Within r2SCAN, Ca₃AgHf₃F₂₀ [#176] is found to have a nearest neighbours (Hf–F) of 1.99 Å, a nearest neighbours (Ag–F) of 2.11 Å and a nearest neighbours (Ca–F) of 2.21 Å.

Y₂In [#62] was studied in r2SCAN, where its nearest neighbours (Y–In) equals 3.19 Å.

In₃I₂Cl [#139] was studied in r2SCAN+rVV10, where its nearest neighbours (In–Cl) equals 3.11 Å and its nearest neighbours (In–I) equals 3.38 Å.

TiNiAl5 [P4/mmm] was studied in r2SCAN, where its nearest neighbours (Ni–Al) equals 2.42 Å, its nearest neighbours (Al–Al) equals 2.65 Å and its nearest neighbours (Ti–Al) equals 2.79 Å.

Pd₆Zn₅ [#71] was studied in r2SCAN, where its nearest neighbours (Pd–Zn) equals 2.57 Å.

Within r2SCAN+rVV10, CsRbHBr₃ [#63] is found to have a nearest neighbours (H–Br) of 1.71 Å, a nearest neighbours (Rb–Br) of 3.24 Å and a nearest neighbours (Cs–Br) of 3.42 Å.

Within r2SCAN, Y2RuZn [P4/mmm] is found to have a nearest neighbours (Y–Ru) of 3.00 Å and a nearest neighbours (Y–Zn) of 3.00 Å.

Ba₅PdN [#15] was studied in r2SCAN, where its nearest neighbours (Ba–N) equals 2.48 Å and its nearest neighbours (Ba–Pd) equals 3.15 Å.

Ag₃Cu₂F₇ [#139] was studied in r2SCAN+U, where its nearest neighbours (Cu–F) equals 1.87 Å and its nearest neighbours (Ag–F) equals 2.27 Å.

Within r2SCAN, Ba₃Pd₄Cu₄ [#217] is found to have a nearest neighbours (Pd–Cu) of 2.49 Å and a nearest neighbours (Ba–Cu) of 3.23 Å.

Within r2SCAN, Ta₄AlC₂S [#187] is found to have a nearest neighbours (Ta–C) of 2.18 Å, a nearest neighbours (Ta–S) of 2.58 Å and a nearest neighbours (Ta–Al) of 2.87 Å.

Within r2SCAN+rVV10, C₁₀H₁₀Cl₄OTi₂ [#14] is found to have a nearest neighbours (H–C) of 1.08 Å, a nearest neighbours (Ti–O) of 1.80 Å and a nearest neighbours (Ti–Cl) of 2.25 Å.

Within r2SCAN, Nb₅CrMn₄ [#123] is found to have a nearest neighbours (Nb–Mn) of 2.64 Å and a nearest neighbours (Nb–Cr) of 2.67 Å.

MgRh2Ge2 [I4/mmm] was studied in r2SCAN, where its nearest neighbours (Rh–Ge) equals 2.42 Å and its nearest neighbours (Mg–Ge) equals 3.15 Å.

Within r2SCAN, K2Cm2Ti3O10 [I4/mmm] is found to have a nearest neighbours (Ti–O) of 1.75 Å, a nearest neighbours (Cm–O) of 2.50 Å and a nearest neighbours (K–O) of 2.74 Å.

Nb₆NiGa₂ [#189] was studied in r2SCAN, where its nearest neighbours (Nb–Ni) equals 2.49 Å and its nearest neighbours (Nb–Ga) equals 2.70 Å.

Within r2SCAN+rVV10, SrScInBr₆ [#163] is found to have a nearest neighbours (Sc–Br) of 2.66 Å, a nearest neighbours (Sr–Br) of 3.03 Å and a nearest neighbours (In–Br) of 3.23 Å.

Within r2SCAN, RaCdF₄ [#36] is found to have a nearest neighbours (Cd–F) of 2.18 Å and a nearest neighbours (Ra–F) of 2.67 Å.

Within r2SCAN, K2Na2AcO4 [C2/m] is found to have a nearest neighbours (Na–O) of 2.30 Å, a nearest neighbours (Ac–O) of 2.41 Å and a nearest neighbours (K–O) of 2.74 Å.

Within r2SCAN, L12 Fe3Ni [Pm-3m] is found to have a nearest neighbours (Fe–Fe) of 2.55 Å and a nearest neighbours (Fe–Ni) of 2.55 Å.

Within r2SCAN, TiZn₂Ge [#123] is found to have a nearest neighbours (Ti–Ge) of 2.70 Å and a nearest neighbours (Zn–Zn) of 2.70 Å.

Within r2SCAN+rVV10, Cs₅Br₂Cl₃ [#12] is found to have a nearest neighbours (Cs–Cl) of 3.31 Å and a nearest neighbours (Cs–Br) of 3.70 Å.

Within r2SCAN+rVV10, LiCSO₃F₃ [#14] is found to have a nearest neighbours (C–F) of 1.33 Å, a nearest neighbours (S–O) of 1.44 Å and a nearest neighbours (Li–O) of 1.86 Å.

SrAg(HF₂)F₄ [#2] was studied in r2SCAN, where its nearest neighbours (H–F) equals 1.15 Å, its nearest neighbours (Ag–F) equals 1.91 Å and its nearest neighbours (Sr–F) equals 2.49 Å.

Within r2SCAN+rVV10, Sr₂ScAs₂ [#72] is found to have a nearest neighbours (Sc–As) of 2.70 Å and a nearest neighbours (Sr–As) of 3.09 Å.

Within r2SCAN, Y₄Au₃Al [#25] is found to have a nearest neighbours (Au–Al) of 2.83 Å and a nearest neighbours (Y–Au) of 2.97 Å.

NaAg(NO2)2 [Fdd2] was studied in r2SCAN, where its nearest neighbours (N–O) equals 1.25 Å, its nearest neighbours (Ag–N) equals 2.21 Å and its nearest neighbours (Na–O) equals 2.41 Å.

Within r2SCAN, SrRhPd2B [P4/mmm] is found to have a nearest neighbours (Rh–B) of 2.10 Å, a nearest neighbours (Pd–B) of 2.18 Å and a nearest neighbours (Sr–Pd) of 3.03 Å.

Within r2SCAN+U, Ag₃Ni₃PdO₈ [#12] is found to have a nearest neighbours (Ni–O) of 1.92 Å, a nearest neighbours (Pd–O) of 1.99 Å and a nearest neighbours (Ag–O) of 2.05 Å.

ScRh₂Ga [#225] was studied in r2SCAN, where its nearest neighbours (Rh–Ga) equals 2.68 Å and its nearest neighbours (Sc–Rh) equals 2.68 Å.

Fe3Ni7Pd2 [C2/m] was studied in r2SCAN, where its nearest neighbours (Fe–Ni) equals 2.42 Å and its nearest neighbours (Ni–Pd) equals 2.54 Å.

Within r2SCAN, ScRuAgIn [#216] is found to have a nearest neighbours (Ru–In) of 2.84 Å, a nearest neighbours (Sc–Ag) of 2.84 Å and a nearest neighbours (Sc–Ru) of 2.84 Å.